Calculated properties

Task: estimate the TASK on r²SCAN geometries result for Si (Fd-3m) with Ga on 1.56% of the Si sites (7.7×10²⁰ cm⁻³) (periodic array of neutral dopants, at the undoped r2SCAN lattice, no spin-orbit coupling) (remark: not checked against measurements).
Answer: E_VBM − EF of the pure host at equal hole concentration with a homogeneous compensating background charge 0.290 eV

Task: estimate the r2SCAN result for heavily doped SiGe (F-43m) with 0.926% substitution of Ge by In ([In] = 2.2×10²⁰ cm⁻³) (periodically doped ordered alloy, neutral impurities, r2SCAN cell parameters from before doping, excluding SOC) (remark: not checked against measurements).
Answer: energy difference between the valence band edge and the Fermi level (Ev − EF) 0.127 eV and distance of the Fermi level below the bottom of the conduction band 0.855 eV